DFT results

single Sb adatom at a triangular-microfacet step edge (B step) on the (111) face of Cu; RPBE; adsorption energy difference between the foot of the step and the terrace (step minus terrace, negative if the step is favored) -0.578 eV
w-AlN, Ti(Al) center, charge 0, spin 1/2, about Cs symmetry, nucleus: Al with 4 N at 1.86 to 1.90 Å, 3.17 Å from the atom with the most spin, mean of 2 alike; HSE06; aluminum-27 nuclear quadrupole coupling eQV_zz/h 2.02 MHz; EFG asymmetry parameter η 0.54; Voronoi atomic spin population ρ 0.005 electrons; s-projected spin magnetization within the atom's PAW sphere 0.001 electrons; p-orbital spin population in the atom's PAW sphere 0.002 electrons